Computed values

At the DFT (r2SCAN) level, ZrFeRu<sub>2</sub>B<sub>2</sub> [P-6m2] shows a density of 7.98 g/cm³, an energy above competing phases of 608 meV/atom, a cohesive energy of 5.86 eV/atom and a states at Fermi level of 0.48 per eV per atom.
According to r2SCAN+rVV10, AuScTe<sub>3</sub> [R-3m] has an energy of formation of -0.65 eV/atom.
According to DFT (r2SCAN), the (101) facet of Fe<sub>4</sub>Ir [I4/m] has a work function of 4.20 eV.
At the DFT (r2SCAN) level, CaMgGe<sub>2</sub> [P2<sub>1</sub>/c] shows a net moment of 0.00 μB/atom.
According to DFT (r2SCAN), zb-MnAs has a density of 4.61 g/cm³, an energy above competing phases of 282 meV/atom, a cohesive energy of 3.21 eV/atom and a states at Fermi level of 0.35 per eV per atom. Measurements on MnAs (phase not stated) find a density of 6.18 g/cm³ (hexagonal).
According to r2SCAN+U, Gd<sub>2</sub>Ni<sub>2</sub>O<sub>5</sub> [P2<sub>1</sub>/c] (remark: the magnetic order is undecided) has a net moment of 0.39 μB/atom.
At the DFT (r2SCAN) level, olivine-type Mg<sub>2</sub>GeS<sub>4</sub> shows a net moment of 0.00 μB/atom.
At the DFT (r2SCAN) level, Mn<sub>4</sub>IrCu<sub>3</sub> [P4mm] shows an energy of formation of -0.14 eV/atom.